DFT results

compound	system	method	remark	surface density of contacts between the film's O and the electrode's Re [per nm²]	smallest interatomic separation between film-side O and electrode-side Re [angstrom]	⟨d⟩ of O(film)–Re(electrode) contacts [angstrom]	surface density of contacts between the film's Zn and the electrode's Re [per nm²]	smallest interatomic separation between film-side Zn and electrode-side Re [angstrom]	⟨d⟩ of Zn(film)–Re(electrode) contacts [angstrom]
short-circuited Re(0001)/wurtzite Zn0.67Mg0.33O(0001)/Re(0001) capacitor	8 cation planes thick, ordered alloy with zigzag chains of the rarer cation, hcp Re strained to fit the film, single domain, at the interface that the polarization points away from	r²SCAN+rVV10	not checked against measurements; an interface reacted	25.7	2.07	2.13	18.4	2.77	2.98